{"compound": "SrThTa2O8", "space_group": "P2", "method": "DFT-r2SCAN", "net magnetic moment μ [μB per atom]": 0.00}
{"compound": "CsBiW2O8", "space_group": "P-3, #147", "method": "DFT-r2SCAN", "net magnetic moment μ [μB per atom]": 0.00}
{"compound": "Ca2SeI2", "space_group": "R-3m, #166", "method": "r²SCAN+rVV10", "ΔE_f [eV atom⁻¹]": -2.03}
{"compound": "KNa2BiF6", "space_group": "R3, #146", "method": "r²SCAN+rVV10", "density ρ [g/cm^3]": 4.35, "formation energy with respect to competing phases [meV atom⁻¹]": 61, "cohesion energy [eV atom⁻¹]": 3.94}
{"compound": "NaCu5Se3", "space_group": "P4/nmm", "method": "DFT-HSE06", "ΔE_f [eV atom⁻¹]": -0.39}
{"compound": "Li2CoF4", "space_group": "Cmmm, #65", "method": "DFT-PBE", "calculated direct gap E_g^dir [eV]": 0.60}
{"compound": "KBa2CuThSe5", "space_group": "Cm", "method": "the learned potential PET-MAD, at its own relaxed structure and not DFT's", "equilibrium volume predicted by a machine-learned interatomic potential [Å³/atom]": 30.52, "formation energy ΔE_f with structures relaxed and evaluated by a machine-learned interatomic potential [eV atom⁻¹]": -1.822, "ML-potential decomposition energy (negative if stable, all structures relaxed with the same potential) [meV atom⁻¹]": 93}
{"compound": "TiV2H6", "space_group": "I4/mmm, #139", "method": "DFT-PBEsol", "density ρ [g/cm^3]": 4.55, "N(E_F) [per eV per atom]": 0.34}